Simulation summary

According to RPBE//rev-vdW-DF2, the reaction MoHCp(CO)3(g) + 5 NH3(g) → Mo(s) + 5 HCN(g) + 3 CO(g) + 8 H2(g) (remark: this method missed its lab check, putting depositions too far uphill) has a ΔE$_{elec}$ of reaction of 11.97 eV, a Δ$_r$G at 200 °C, p$_i$ = 1 bar for every gas of 3.53 eV, a Δ$_r$G at 300 °C, p$_i$ = 1 bar for every gas of 2.18 eV and a Δ$_r$G at 400 °C, p$_i$ = 1 bar for every gas of 0.80 eV.